crystal & space group & experimental value & functional & remark & formation enthalpy [eV/atom] \\
\hline
trigonal Ba$_3$La$_6$CoCu$_2$ & P-31m & - & r2SCAN meta-GGA & - & 0.1 \\
rhombohedral Ag$_3$Bi$_3$ZrS$_8$ & R-3m & - & mBEEF & doubtful: it includes the strain energy of another functional's geometry & -0.5 \\
tetragonal La$_2$IrNi$_4$Sb$_3$ & P-4m2 & - & PET-OMat-S (machine-learned potential) & - & -0.6 \\
stannite Cu$_2$HgSnSe$_4$ & - & - & HSE06 hybrid DFT & doubtful: it includes the strain energy of another functional's geometry & -0.4 \\
monoclinic Sc$_2$Ag$_2$SnS$_6$ & C2/m & - & r2SCAN+rVV10 & - & -1.2 \\
Nb2CoSi2 & C2/m & - & r2SCAN meta-GGA & - & -0.7 \\
hexagonal Mg$_3$Pd & P6$_3$/mmc & - & DFT-LDA & doubtful: it includes the strain energy of another functional's geometry & -0.4 \\
tetragonal KNa$_4$I$_5$ & I4/mmm & - & DFT (PBEsol) & - & -1.4 \\
orthorhombic Mg$_3$SiO & Imma & - & vdW-DF2 & - & -1.1 \\
triclinic Pt$_2$Te$_2$Se$_3$S$_5$ & P1 & - & optB88-vdW & doubtful: it includes the strain energy of another functional's geometry & -0.2 \\
tetragonal Ta$_4$NiP & P4/mcc & - & r2SCAN meta-GGA & - & -0.5 \\
Nb3Ir5 & Amm2 & - & MS1 & - & -0.6 \\
monoclinic MgSnGeO$_3$ & Cm & - & DFT (PBEsol) & - & -1.6 \\
Ba2Au2SnAs & P-6m2 & - & DFT (PBEsol) & - & -0.8 \\
Y4SiPTe2 & P2/m & - & TM & - & -1.4 \\
rhombohedral La$_4$Zn$_3$Ga & R-3m & - & r2SCAN-L & doubtful: it includes the strain energy of another functional's geometry & -0.4 \\
tetragonal HfTiNbPd & P4mm & - & DFT (PBEsol) & - & -0.3 \\
tetragonal MgSc$_2$Si$_2$ & P4/mbm & - & r2SCAN meta-GGA & - & -0.7 \\
K2NaIrH6 & Fm-3m & - & DFT-LDA & doubtful: it includes the strain energy of another functional's geometry & -0.5 \\
cubic ZrCu$_2$Zn & Fm-3m & - & r2SCAN meta-GGA & - & -0.2 \\
tetragonal Rb$_2$PdBr$_4$Cl$_2$ & I4/mmm & - & r2SCAN+rVV10 & - & -1.4 \\
tetragonal Pt$_2$Ni$_5$ & I4/mmm & - & DFT-LDA & doubtful: it includes the strain energy of another functional's geometry & 0.0 \\
γ2-Mn5Al8 & R3m & formation enthalpy -40.8 kcal/mol (298 K) & SevenNet-0 (machine-learned potential) & - & -0.2 \\
monoclinic Y$_2$Ru$_4$BCP$_2$ & C2/m & - & PET-OMAD-S (machine-learned potential) & - & -0.7 \\
monoclinic AcHO$_2$ & P2$_1$/m & - & DFT-LDA & doubtful: it includes the strain energy of another functional's geometry & -2.9 \\
orthorhombic CuAgSb$_2$S$_4$ & Pmn2$_1$ & - & r2SCAN meta-GGA & - & -0.3 \\
tetragonal RhAl$_8$ & I4/mmm & - & r2SCAN meta-GGA & - & -0.2 \\
Ca3STe2 & P63/mmc & - & optPBE-vdW & doubtful: it includes the strain energy of another functional's geometry & -1.9 \\
hexagonal Cu$_3$Al & P6$_3$/mmc & Cu3Al (phase not stated): formation enthalpy -16.8 kcal/mol (298 K) & optB86b-vdW & doubtful: it includes the strain energy of another functional's geometry & -0.2 \\
tetragonal KLiCrO$_4$ & I-4 & - & r2SCAN meta-GGA & - & -2.1 \\
rhombohedral Sc$_4$Pd$_2$NiZn & R-3m & - & DFT (PBEsol) & - & -0.7 \\
Cd3 Mg1 S1 Se1 Te4 Zn2 & No. 8 & - & DFT (PBEsol) & - & -0.5 \\